Computed values

| Formula | Symmetry | Case | Theory | Remark | Result |
|---|---|---|---|---|---|
| a-SiO₂ with 4.1 OH/nm² | - | reaction O-SiH(NMe2)2* → O-SiH(NMeCH2)* + HNMe2 (hydrogen transfer between ligands; following O-H* + SiH(NMe2)3 → O-SiH(NMe2)2* + HNMe2; the grafted Si is bonded to one O of the surface), 1.45 nm² cell | RPBE//r²SCAN+rVV10 | not checked against measurements; one patch of a glass that a learned potential made; other bonds change too | reverse barrier height with respect to the products in their adsorbed state 0.88 eV; Ea,overall incl. desorption (largest energy increase from any state to a later one) 2.35 eV |
| amorphous In-Ga-Zn oxide (In:Ga:Zn = 1:4:1) | - | Zn atom (neighbours O at 1.89, 1.89, 2.15 and 2.32 Å; nearest metal Ga at 2.79 Å; 4.29 Å from the defect) at an O vacancy (charge +1; the missing O was bonded to 1 In and 2 Ga; nearest metals Ga at 1.7 Å, Ga at 2.2 Å, In at 2.5 Å, Ga at 3.1 Å and Ga at 3.4 Å) | LAK on r²SCAN geometries | not checked against measurements; a learned potential made the glass; the isotropic part lacks core polarization; this form is never the stable one in HSE06 | Fermi contact term a_iso for ⁶⁷Zn 14.3 MHz; ⁶⁷Zn hyperfine coupling Axx (smallest-magnitude principal value) 13.6 MHz; ⁶⁷Zn HFC tensor principal value of intermediate magnitude 14.2 MHz; zinc-67 principal hyperfine parameter A of largest magnitude 15.0 MHz |
| (La, Al) co-substituted perovskite SrTiO₃ (1 La on Sr sites and 1 Al on Ti sites per 4 formula units) | - | lowest arrangement found, stress-free | r²SCAN+rVV10 | not checked against measurements | energy measured from the phase-separated perovskites 0.75 SrTiO₃ + 0.25 LaAlO₃ 36.7 meV per formula unit |
| HfO₂(-111) (monoclinic, hydroxylated, 2.3 terminal OH + 2.3 bridging OH + 2.3 H₂O per nm²) | - | surface O atom (bonded to H and Hf; accepting 2 H bonds from O; 0.3 Å below the surface's top heavy atom; one of 3 alike) | r²SCAN on r²SCAN+rVV10 geometries | - | Bader charge on O in the ground state -1.31 e; Q_Bader of O (final state, incl. core-hole charge) -0.80 e |
| adlayer of OH on Si-terminated PtSi(011) (axes b < a < c) | - | 1.58 nm² cell | r²SCAN+rVV10//rev-vdW-DF2 | not checked against measurements; lies above a mixture of thinner and denser layers in rev-vdW-DF2 | E_f per adsorbate at 2.5 nm⁻² (average, referenced to H₂O(g) and H₂(g)) -1.73 eV |
| pseudomorphic Ir/Pd(110) | - | 2 monolayers | r²SCAN+rVV10 | the slab's magnetism may be an artefact | E_vac − EF 5.25 eV; shortest adlayer–Pd(substrate) interatomic distance, first adlayer 2.89 Å; net Bader charge per atom of the first layer -0.02 e; magnitude of the Hirshfeld spin moment per top-layer atom 0.31 μ_B; d-band center (εd) of the topmost layer relative to EF -2.32 eV |
| CH₃CHO on the (111) surface of rhodium | - | - | r²SCAN+rVV10//rev-vdW-DF2 | the same calculation in rev-vdW-DF2 missed its lab check on binding energies; some starts fell apart, so it may be short-lived; the slab's lower magnetic state isn't used | adsorption free energy in the harmonic approximation at 200 °C and 10 Pa 0.08 eV; adsorption free energy in the harmonic approximation at 300 °C and 10 Pa 0.35 eV; adsorption free energy in the harmonic approximation at 400 °C and 10 Pa 0.62 eV |
| otherwise hydrogen-covered silicon (110) surface | - | reaction SiH3Cl(g) → SiH3* + Cl* (dissociative adsorption) at two top atoms that surface each other across a trough (bare Si and bare Si), 1.25 nm² cell | transition-state theory on HSE06-D3(BJ)//r²SCAN+rVV10 | r2SCAN+rVV10 missed its lab check on barriers | common logarithm of the rate constant in s⁻¹ for the adsorbed reactant to cross the barrier at 800 °C 10.0; common logarithm of the rate constant in s⁻¹ for the adsorbed reactant to cross the barrier at 1000 °C 10.3 |
| hydrogen interstitial (H_i) in amorphous Ga-Zn oxide with Ga:Zn = 5:1 | - | charge -1, as a hydroxyl whose O is bonded to Ga at 1.88 Å, Ga at 2.09 Å, with the next O 2.52 Å from H | r2SCAN meta-GGA | a learned potential made the glass; this method's wavenumbers just missed their lab check | harmonic O-H stretching frequency 3157 1/cm; length of the O–H bond 0.990 Å; H Bader charge 0.53 e |
| gaseous AlMe2(CH2SiMe3) | - | name: dimethyl(trimethylsilylmethyl)aluminium | binary-encounter-Bethe (BEB) theory on Hartree-Fock orbitals with an ωB97M-V threshold | not checked against measurements | total electron-impact ionization cross section at 70 eV 23.6 Å²; total electron-impact ionization cross section at 100 eV 22.6 Å²; total electron-impact ionization cross section at 200 eV 17.5 Å²; total electron-impact ionization cross section at 500 eV 10.0 Å²; total electron-impact ionization cross section at 1000 eV 6.01 Å² |
| β-Si₃N₄(0001) with surface densities of 6.0 nm⁻² for NH₂ and 6.0 nm⁻² for NH | - | band of the N-H stretch of weakly hydrogen-bonded NH bonded to two Si (2 modes per cell) at the reacting site before the step N-H* + MoCl5 → N-MoCl4* + HCl, 1.5 nm² cell | r²SCAN+rVV10 | such values missed their lab check in r2SCAN+rVV10 | intensity-weighted band centre (harmonic) 3394 1/cm; harmonic vibrational frequency upon H-to-D isotopic substitution 2479 1/cm |
| non-crystalline InGaZnO₄ | - | Ga atom (neighbours O at 1.89, 1.93, 1.99, 2.03, 2.05 and 2.11 Å; nearest metal Ga at 2.86 Å; 4.51 Å from the defect) at an O vacancy (charge +1; the missing O was bonded to 2 Ga and 1 Zn; nearest metals Ga at 1.7 Å, Ga at 1.8 Å, Zn at 2.0 Å, In at 3.7 Å and Zn at 3.8 Å) | r2SCAN meta-GGA | not checked against measurements; a learned potential made the glass; this method's Ga and In couplings were 30 to 70% too small in two measured radicals; the isotropic part lacks core polarization; this form is never the stable one in HSE06 | Fermi contact term of the ⁶⁹Ga nucleus 41.1 MHz; ⁶⁹Ga principal hyperfine coupling (smallest in magnitude) 39.7 MHz; ⁶⁹Ga HFC tensor principal value of intermediate magnitude 39.8 MHz; principal ⁶⁹Ga hyperfine coupling constant of largest magnitude 43.7 MHz |
| reaction Ir(cod)(Cp)* + O* → Ir(cyclo[CCH2CH2CHCHCH2CH2CH])(Cp)* + OH* on Ir(111) | - | cod: 1,5-cyclooctadiene | harmonic transition-state theory on rev-vdW-DF2 | this method missed its lab check on barriers; a lower path, on which other bonds change too, may exist | log10(kf/s⁻¹) at 200 °C, per site at unit coverages 6.3; log10(kf/s⁻¹) at 300 °C, per site at unit coverages 7.5; log10(kf/s⁻¹) at 400 °C, per site at unit coverages 8.4; log10 of the reverse rate constant in s⁻¹ at 300 °C, per site at unit coverages -12.0 |
| gaseous [(GaH3)2]⁻ | - | doublet, rearranged, anion of: gallium trihydride dimer | ωB97X-D3(BJ) | - | Ga–Ga distance 2.725 Å; d_min(Ga–H) 1.597 Å |
| cubic boron arsenide | No. 216 | Si in an interstitial position, charge +2, no free-carrier scattering, 1e20 defects/cm³ | r²SCAN + T-matrix and Boltzmann transport | this method missed its lab check on dopants that give free carriers | mean defect scattering rate of 1.5 THz phonons 0.27 ns⁻¹; mean defect scattering rate of 2 THz phonons 0.94 ns⁻¹; mean defect scattering rate of 3 THz phonons 7.7 ns⁻¹; mean defect scattering rate of 4 THz phonons 82 ns⁻¹; mean defect scattering rate of 6 THz phonons 120 ns⁻¹; mean defect scattering rate of 8 THz phonons 88 ns⁻¹ |
| clean Ru(0001) | - | reaction [C4H10O3P]H* + Ru(EtCp)2 → [C4H10O3P]Ru(EtCp)* + EtCpH (Ru(EtCp)2 = bis(ethylcyclopentadienyl)ruthenium) at a full inhibitor layer of butylphosphonic acid (bound by BuPO3H2 → PC4H10O3* + ½ H2; 5.7 per nm²), 1.57 nm² cell, gas at 10 Pa | transition-state theory on r²SCAN+rVV10 | not checked against measurements; from a constrained structure, not a true saddle; the final products' energy is unknown; the reference layer relaxed to a lower form; with estimated vibrations | log10 of the net rate per site in s⁻¹ at 150 °C, ignoring competing reactions -80.8; log10 of the net rate per site in s⁻¹ at 250 °C, ignoring competing reactions -65.7; log10 of the net rate per site in s⁻¹ at 350 °C, ignoring competing reactions -55.4 |
| low-k organosilicate glass (SiCOH) with a 1:3 CH3:Si ratio (Si₃₀C₁₀O₅₅H₃₀ supercell) | - | one NO molecule, at one cell's bottleneck, centred 2.06 Å from the nearest atom of the undisturbed glass, closest contact N to H 2.42 Å | PBE0-D3(BJ) on r²SCAN+rVV10 geometries | not checked against measurements; the glass is a bond-switching model; the search can miss sites where the gas takes an electron or reacts; the gas only turns or shifts at the saddle; the top is approximate, as no saddle converged | bottleneck energy of the easiest permeation path through the glass, relative to the permeant in vacuum 0.29 eV; percolation barrier for diffusion through the glass, measured from the deepest site 0.52 eV |
| amorphous In-Ga-Zn-O (In:Ga:Zn = 1:3:2) | - | O atom (bonded to 1 In and 2 Ga; 3.86 Å from the defect) at interstitial H (charge +1; as a hydroxyl; nearest metals Ga at 2.3 Å, Zn at 2.4 Å, Zn at 2.7 Å, Zn at 2.7 Å and Ga at 3.2 Å) | HSE06 on r²SCAN geometries | such values missed their lab check; a learned potential made the glass | nuclear quadrupole coupling constant C_Q of ¹⁷O -2.80 MHz |
| amorphous SiC:H with a hydrogen content of 42 at.% (simulation cell Si₄₀C₄₄H₆₀) | - | one triplet O2 molecule, at one cell's bottleneck, centred 1.3 Å from the nearest atom of the undisturbed glass, closest contact O to H 2.06 Å | r²SCAN+rVV10 | not checked against measurements; the glass is a bond-switching model; the search can miss sites where the gas takes an electron or reacts | bottleneck energy of the easiest permeation path through the glass, relative to the permeant in vacuum 0.75 eV; percolation barrier for diffusion through the glass, measured from the deepest site 1.01 eV; ZPE correction to the activation energy of permeation 0.04 eV |
| gaseous BMe2(NHtBu) | - | name: (tert-butylamino)dimethylborane | ωB97X-D3(BJ) | - | net atomic charge of boron in the Hirshfeld scheme 0.17 e; Hirshfeld charge per methyl ligand -0.08 e; Hirshfeld charge on the tert-butylamido ligand 0.01 e |
| a-TiO₂ (4.1 OH/nm²) | - | reaction [C4H9O3P]H* + Ru(EtCp)2 → [C4H9O3P]Ru(EtCp)* + EtCpH (Ru(EtCp)2 = bis(ethylcyclopentadienyl)ruthenium) at a full inhibitor layer of butylphosphonic acid (bound by BuPO3H2 + OH* → PC4H10O3* + H2O; 3.4 per nm²), 1.46 nm² cell | r²SCAN+rVV10 | one patch of a glass that a learned potential made | QTAIM charge of the reacting H atom at the transition state 0.48 e; QTAIM charge of the reacting Ru atom at the transition state 0.82 e; QTAIM charge of the reacting C atom at the transition state -0.21 e |
| amorphous In-Ga-Zn oxide (In:Ga:Zn = 1:2:1) | - | Zn atom (bonded to 4 O at 1.93 to 2.03 Å), defect-free, quenched sample 4 | LAK on r²SCAN geometries | such values missed their lab check; a learned potential made the glass | ⁶⁷Zn C_Q 37.3 MHz |
| gas-phase dissociative ionization e⁻ + GeCl2(OiPr) → GeCl2 + OiPr⁺ (rearranged) + 2 e⁻ | - | - | PBE0-D3(BJ)//ωB97X-D3(BJ) | not checked against measurements | minimum energy thermochemically required for the reaction at 0 K 7.39 eV |
| Al(CH3)3 adsorbed on Mo(110) | - | - | detailed balance with unit sticking on optB88-vdW//rev-vdW-DF2 | the same calculation in rev-vdW-DF2 missed its lab check on binding energies; some starts fell apart, so it may be short-lived | common logarithm of the desorption rate coefficient k_des in s⁻¹ at 200 °C 0.4; common logarithm of the desorption rate coefficient k_des in s⁻¹ at 300 °C 3.7; common logarithm of the desorption rate coefficient k_des in s⁻¹ at 400 °C 6.0 |